r2SCAN gives a Ga atom (bonded to 4 O; 3.55 Å from the defect) at an O vacancy (charge 0; the missing O was bonded to 2 In and 2 Zn; nearest metals Zn at 1.5 Å, Zn at 1.9 Å, In at 1.9 Å, In at 2.4 Å and Ga at 3.5 Å) in amorphous InGaZnO4 (cooled at 270 K/ps) (remark: such values missed their lab check; a learned potential made the glass) a quadrupole coupling C_Q of ⁷¹Ga of 9.0 MHz and a field-gradient asymmetry η of 0.63.